DFT results

We ran DFT-PBEsol on TaWGe2Si2 (space group Amm2) and found that its lattice parameter a is 4.646 Å, its unit-cell parameter b is 4.647 Å, its lattice parameter c is 8.146 Å, its density ρ is 10.69 g cm⁻³, its mean distance to the closest neighbouring atom is 2.670 Å and its minimum nearest-neighbour distance is 2.663 Å.
When InGa3O6 (space group R3) is calculated with DFT-PBEsol, the lattice parameter a is 5.135 Å and the lattice parameter c is 13.70 Å.
When a (110)-oriented slab of ZrSiO4 (film thickness ~9 Å) is calculated with DFT-PBEsol, the lattice parameter a is 5.553 Å, the unit-cell parameter b is 5.553 Å, the mean distance to the closest neighbouring atom is 1.721 Å and the distance between the outermost atomic planes is 8.902 Å.
When ZnTlGaO4 (space group R3m) is calculated with DFT-PBEsol, the lattice parameter a is 3.384 Å, the lattice parameter c is 25.95 Å, the density ρ is 7.814 g cm⁻³, the mean distance to the closest neighbouring atom is 1.998 Å and the minimum nearest-neighbour distance is 1.934 Å.
When InGaPSb (space group R3m) is calculated with DFT-PBE, the lattice parameter a is 4.286 Å and the lattice parameter c is 21.42 Å.
We ran DFT (r2SCAN) on In2GaAlN4 (space group Cm) and found that its lattice parameter a is 11.01 Å, its unit-cell parameter b is 3.311 Å, its lattice parameter c is 5.809 Å and its lattice parameter β (conventional cell) is 99.88 deg.
When Al4As3Sb (space group P3m1) is calculated with DFT-PBEsol, the lattice parameter a is 4.088 Å and the lattice parameter c is 13.47 Å.
We ran DFT-PBEsol on Ge on the Sb site (GeSb) in Au5Sb (space group R32) (1 in every 4 substituted) and found that its lattice parameter a is 5.122 Å, its lattice parameter c is 14.13 Å, its average nearest-neighbor distance at the 12-coordinate dopant site is 2.897 Å and its ΔV_atom/V_atom is -1.579 %.